Calculated properties

Crystal; Space group; Case; Functional; 50% quantile of the κL-weighted phonon frequency distribution [cm-1]; 90% quantile of the κL-weighted phonon frequency distribution [cm-1]
CuWO3F2; P21/m; at 300 K; r2SCAN; 65; 345
Zn2AlAsO6; C2/c; T/K = 300; r2SCAN; 60; 135
dolomite-type BaTi(BO3)2; -; T/K = 300; r2SCAN; 137; 365
rhombohedral La2NiMnO6; R-3; at 600 K; r²SCAN+U; 112; 427
CeH2CP2O6; C2/m; T/K = 300; r²SCAN+U; 54; 141
MgGa2TeO6; C2/c; T/K = 300; r2SCAN; 59; 163
SrGeOSe2; P2_12_12_1; T/K = 600; r2SCAN; 33; 228
ZnCo2O4; Fd-3m; at 600 K; r²SCAN+U; 97; 283
ZnCr2Te4; Fd-3m; T/K = 600; r²SCAN+rVV10; 38; 78
PrBS3; Pna2_1; T/K = 300; r2SCAN; 41; 99
PdSeO3; C2/m; T/K = 600; r²SCAN+rVV10; 51; 237
PbTa4O11; R32; at 300 K; r2SCAN; 73; 257
InAlCr2O6; R3; T/K = 600; r²SCAN+U; 81; 260
Ag2Cu2TiS4; I-42m; T/K = 300; r2SCAN; 24; 83
KBiP2S6; P2_1; T/K = 300; r2SCAN; 23; 58
NdGaO3; Pnma; T/K = 600; r2SCAN; 64; 296
Ag3NbSe4; P-43m; T/K = 600; r²SCAN+rVV10; 19; 49
triclinic NdBO3; -; T/K = 300; r2SCAN; 61; 166
Ca2YSbO6; Pc; T/K = 300; r2SCAN; 74; 354
Sr2MnN3; Cmce; T/K = 600; r2SCAN; 61; 409
PrBi2O4Cl; P4/mmm; T/K = 300; r2SCAN; 60; 285
pyrochlore Gd2Ge2O7; -; T/K = 300; r2SCAN; 64; 233
Mn2GaCr3Se8; R-3m; T/K = 600; r2SCAN; 41; 108
marcasite-type RuTe2; -; T/K = 600; r2SCAN; 80; 148
MoO3; P6_3/m; T/K = 300; r2SCAN; 61; 441
Mg3MoO6; R3; T/K = 300; r2SCAN; 81; 208
WC-type ZrTe; -; T/K = 300; r2SCAN; 84; 139
Ga2GeTe; I-42d; T/K = 600; r²SCAN+rVV10; 43; 93
HgVO3; P-1; T/K = 300; r²SCAN+rVV10; 83; 494
BaMnTeO6; P312; T/K = 600; r²SCAN+U; 71; 274
LaCu3S3; P-31m; at 300 K; r2SCAN; 42; 78
Sr2ZrO4; Pbam; at 600 K; r2SCAN; 71; 234